Computed values

A 2D form of TaS2 (-0.75% biaxial strain in its plane) was studied in PBE, where its min. optical phonon freq. at Γ (imag. as negative) equals 221.4 1/cm.

WCu2Al (Fm-3m) was studied in MACE-MPA-0 (machine-learned potential), where its min. optical phonon freq. at Γ (imag. as negative) equals 162.2 1/cm.

Within SevenNet-0 (machine-learned potential), Hf2V (P-6m2) is found to have a min. optical phonon freq. at Γ (imag. as negative) of -79.11 1/cm.

HfSn2GeO8 (Pmmm) was studied in PBEsol, where its min. optical phonon freq. at Γ (imag. as negative) equals 71.78 1/cm.

Within PBE, TaNbSb2 (Imm2) is found to have a min. optical phonon freq. at Γ (imag. as negative) of 100.0 1/cm.

Within PBEsol+D3(BJ), BaCaC2O6 (R-3m) is found to have a min. optical phonon freq. at Γ (imag. as negative) of -80.48 1/cm.

Within PBEsol, WGe2 (I4/mmm) is found to have a min. optical phonon freq. at Γ (imag. as negative) of 171.1 1/cm.

Within PBEsol+D3, InGaS2 (R3m) is found to have a min. optical phonon freq. at Γ (imag. as negative) of 59.13 1/cm.

Within PET-MAD-S 1.6 (machine-learned potential), PdAu3Sn2 (C2/m) is found to have a min. optical phonon freq. at Γ (imag. as negative) of 25.76 1/cm.

Within PBE, AgCd (Fd-3m) is found to have a min. optical phonon freq. at Γ (imag. as negative) of 107.9 1/cm.

Within PET-MAD-S 1.6 (machine-learned potential), TiNbAlC (P-6m2) (+3% uniaxial strain along [0001]) is found to have a min. optical phonon freq. at Γ (imag. as negative) of 85.84 1/cm.

TaTiN2 (P4/mmm) (+2.4% biaxial strain in the (001) plane) was studied in LDA, where its min. optical phonon freq. at Γ (imag. as negative) equals 143.6 1/cm.

Within AM05, MgSnN2 (R3m) (on the lattice of MgGeN2) is found to have a min. optical phonon freq. at Γ (imag. as negative) of 72.63 1/cm.

Within PBE, KCo2In9 (P6/mmm) (at 0.5 GPa) is found to have a min. optical phonon freq. at Γ (imag. as negative) of 28.61 1/cm.

Ba2SrWO6 (R-3) was studied in PBEsol, where its min. optical phonon freq. at Γ (imag. as negative) equals 36.07 1/cm, its mean electronic dielectric constant ε_∞ equals 4.510, its zero-frequency electronic refractive index (directional average) equals 2.124 and its n_e − n_o equals -0.011.

Within PBE, Mg6S3Te2Se (P31m) is found to have a min. optical phonon freq. at Γ (imag. as negative) of 65.67 1/cm, a mean electronic dielectric constant ε_∞ of 4.759 and a zero-frequency electronic refractive index (directional average) of 2.182.